Simulation summary

We ran r2SCAN meta-GGA on SrScSi4N7 in P63mc and found that its calculated bandgap is 3.56 eV.
We ran HSE06 hybrid DFT on monoclinic Ca2TiSnO6 in P21/c, No. 14 and found that its calculated bandgap is 4.85 eV.
We ran DFT (PBEsol) on orthorhombic BaAg3Al5 in Cmcm, No. 63 and found that its calculated bandgap is 0.00 eV.
In the lab, GeS2 (phase not stated) shows a band gap of 3.4 eV. When 1T-GeS2 in P-3m1 is calculated with HSE06+D3, the calculated bandgap is 1.47 eV.
We ran HSE06 hybrid DFT on rhombohedral LiRhS2 in R-3m, No. 166 and found that its calculated bandgap is 2.01 eV.
When rhombohedral Li2TaNbO6 in R3, No. 146 is calculated with HSE06 hybrid DFT, the calculated bandgap is 5.17 eV.
We ran HSE06 hybrid DFT on BaCaTi2O6 in Amm2 and found that its calculated bandgap is 3.73 eV.
When rhombohedral Ba3MoO6 in R-3, No. 148 is calculated with HSE06 hybrid DFT, the calculated bandgap is 3.76 eV.